bare In0.5Ga0.5As(110), surface Ga atom (bonded to 3 As, and to C of the adsorbate; 0.7 Å below the adsorbate-free surface's top heavy atom) beside intact adsorbed CO, coverage 0.69 per nm² by r2SCAN ΔSCF on r2SCAN+rVV10 geometries (remark: its lab check passed, but had no case like this; the alloy is an ordered stand-in) => Ga 2p3/2 binding energy shift relative to the substrate peak 0.25 eV, ΔBE_initial(Ga 2p3/2) vs. substrate peak 0.02 eV, final-state component of the Ga 2p3/2 CLS (referenced to the substrate line) 0.23 eV
bare (111)-oriented copper surface, Ga atom (in BrGa; bonded to Br, and to 3 Cu of the surface) of reacted GaBr3 (split into BrGa (on Cu) and 2 × Br (on Cu)), coverage 1.14 per nm² by r2SCAN ΔSCF on r2SCAN+rVV10 geometries (remark: not checked against measurements; other products may be lower) => EB(Ga 2p3/2) + Φ(adsorbate-free surface) − EB(Ga 2p3/2 of Ga bonded to 3 Br in gas-phase GaBr3) -4.04 eV, Ga 2p3/2 binding-energy shift excluding final-state relaxation, with the pre-adsorption surface work function added (reference: Ga bonded to 3 Br in gas-phase GaBr3) -0.85 eV, final-state (FS) term of the Ga 2p3/2 CLS (ref. Ga bound to 3 Br in GaBr3 gas, adsorbate-free surface WF added) -3.19 eV